aqueous half-reaction [SeO4]²⁻ + 2 H⁺ + 2 e⁻ ⇌ [SeO3]²⁻ + H2O by PBE0-D3(BJ)/SMD//B3LYP-D4 with no outer waters (remark: the same calculation in ωB97M-V/SMD missed its lab check; the method's mean absolute error on like measurements is 0.38 V) => standard potential E° vs. SHE 0.58 V
gas-phase reaction In(NEt2)3 → In(NHEt)(NEt2)2 + C2H4 by transition-state theory on PBE0-D3(BJ) (remark: not checked against measurements) => common logarithm of the unimolecular rate coefficient in the high-pressure limit (s⁻¹), 200 °C -13.7, common logarithm of the unimolecular rate coefficient in the high-pressure limit (s⁻¹), 300 °C -8.9, common logarithm of the unimolecular rate coefficient in the high-pressure limit (s⁻¹), 400 °C -5.6
anatase cell of 8 TiO₂ units with 1 Al and 1 Sb occupying Ti positions, space group P-42m, lowest-energy configuration sampled, fully relaxed at zero pressure, a ≤ b in the parent anatase frame by PBEsol on r²SCAN+rVV10 geometries (remark: not checked against measurements) => average Born effective charge of Sb along the a axis 4.38 e, mean antimony dynamical effective charge along the b axis 4.38 e, average c-axis Born charge of antimony 5.81 e, average Born effective charge of O along the a axis -2.88 e, mean oxygen dynamical effective charge along the b axis -2.88 e, average c-axis Born charge of oxygen -2.55 e
a-InGaZnO₄, O atom (neighbours Ga at 1.93 Å (which has 6 O), In at 2.16 Å (5 O), In at 2.19 Å (5 O)), defect-free quenched configuration #4, spectral broadening 1 eV, measured ZnO peak used as the energy calibration standard by LAK with a full core hole on r²SCAN geometries (remark: such values missed their lab check; a learned potential made the glass) => E_onset (O K-edge, σ = 0.25 Mb) 531.45 eV, spectral centroid Ec of the oxygen K-edge absorption in the range 528 to 548 eV 538.26 eV, oxygen K-edge absorption peak energy (1st of 3 peaks) 532.7 eV, O K-edge absorption peak energy (2nd of 3 peaks) 534.6 eV, photon energy at the 3rd of 3 O K-edge absorption maxima 539.0 eV
w-GaN:Er with Er at 33.3% of cation sites, fully relaxed, single Ga₃₂Er₁₆N₄₈ SQS by r2SCAN (remark: not checked against measurements) => longitudinal wave velocity along the c axis at constant electric displacement 5.77 km/s
a Ga vacancy with added H near the interface of amorphous HfO2 on amorphous InGa3Zn2O8, 3.0 Å into the amorphous InGa3Zn2O8 from interface 1 by HISS (remark: one site in one model; the defect moves or rebonds away from this site; includes a wider rearrangement of the stack; the passivant doesn't stay bonded at the defect; an unsure charge correction; not checked against measurements) => energy released on binding a free H atom, with the Fermi level at the valence-band maximum of amorphous InGa₃Zn₂O₈ 7.51 eV
amorphous SiO2 with 4.1 OH per nm², reaction O-H* + Hf(NEtMe)4 → O-Hf(NEtMe)3* + HNEtMe (Hf(NEtMe)4 = tetrakis(ethylmethylamido)hafnium) at a full inhibitor layer of (dimethylamino)trimethylsilane (bound by SiMe3(NMe2) + H* → SiC3H9* + C2H7N; 2.8 per nm²), less one molecule per cell,, 1.45 nm² cell, gas at 10 Pa by transition-state theory on rev-vdW-DF2//r²SCAN+rVV10 (remark: not checked against measurements; from a constrained structure, not a true saddle; one patch of a glass that a learned potential made; the slab has a lower form; with estimated vibrations) => log10 of the net rate per site in s⁻¹ at 150 °C, ignoring competing reactions -6.0, log10 of the net rate per site in s⁻¹ at 250 °C, ignoring competing reactions -6.3, log10 of the net rate per site in s⁻¹ at 350 °C, ignoring competing reactions -6.6
unsupported (111) nanosheet comprising 5 cationic layers of m-HfO₂ (P21/c), pristine surfaces, ε_biaxial = +1.5% by r²SCAN+rVV10 (remark: not checked against measurements) => cation layer 1–2 spacing (surface layer = 1, avg. of both sides) 2.766 angstrom, cation layer 2–3 spacing (surface layer = 1, avg. of both sides) 2.782 angstrom